## reaction Zr(CH3)Br3* + H* → ZrBr3* + CH4* on Al-terminated D023-ZrAl3(110)
rev-vdW-DF2 results
Zr-C distance in the transition state (breaking bond): 2.44 Å
C-H distance in the transition state (forming bond): 1.48 Å
magnitude of the transition state's imaginary frequency (rigid slab): 1017 cm-1
net Bader charge on the adsorbate in the transition state: -1.26 e
zero-point correction to the forward barrier: 0.01 eV